Computed values

| Formula | Symmetry | Case | Functional | Remark | Magnetization M [Bohr magnetons per atom] | experimental value |
|---|---|---|---|---|---|---|
| Cr2MoMn | R-3m, No. 166 | - | DFT (PBEsol) | doubtful: a reported test of magnetic order or of stability may not show what is said of it | 0.1 | - |
| CsCl-type MnPd | - | biaxially strained by +1.2% in the (001) plane | TM | not the ground state | 2.2 | - |
| BaFeSeO6 | P312, No. 149 | - | PBEsol+SOC | - | 0.2 | - |
| MgCeSn | I4/mmm, No. 139 | - | DFT-LDA | - | 0.3 | - |
| Sc3FeO | Pm-3m | - | SOGGA11 | - | 0.2 | - |
| B2 RhMn | - | at the lattice parameters of RhGa | r2SCAN meta-GGA | - | 2.1 | - |
| Ta2WVS8 | Pmm2, No. 25 | - | rVV10 | - | 0.1 | - |
| Mg2Mn2S3Te | Pm, No. 6 | - | DFT (PBEsol) | - | 0.0 | - |
| MnAu2 | I4/mmm | - | BLYP | - | 1.4 | saturation moment per atom 1.13 μB (tetragonal, in a saturating field, field-induced ferromagnetic state, fields up to 300 kOe, pulsed-field magnetization) |
| Co2NiIn2 | R3m, No. 160 | - | optPBE-vdW | doubtful: it relaxed to a cell whose proportions differ from the given one's by over 8% | 0.6 | - |
| L12 Fe3Ge | - | biaxially strained by -0.8% in the (001) plane | DFT (PBEsol) | - | 1.6 | unstrained Fe3Ge (cubic L1_2 (ε1), Pm-3m): saturation moment per atom 1.65 μB (0 K) |
| FePt2Zn | P4/mmm | - | optB88-vdW | - | 0.9 | - |